Calculated properties

We ran HSE on chlorine on the sulfur site (ClS) in BaCu3S3 [R-3] (1 of 12 replaced) and found that its substitution energy is -1.52 eV. We ran r²SCAN on N substituting for C in Cr23C6 [Fm-3m] (1 in 6) and found that its substitution energy is -0.24 eV. We ran HSE on selenium on the oxygen site (SeO) (5-fold site) in Sr2MgTeO6 [C2/m] (1 of 24 replaced) and found that its substitution energy is 5.12 eV. When gallium on the zinc site (GaZn) in ZnIr2Te4 [I4_1/amd] (1 of 4 replaced) is calculated with OFR2 (remark: doubtful: it includes the strain energy of another functional's geometry), the substitution energy is 0.62 eV.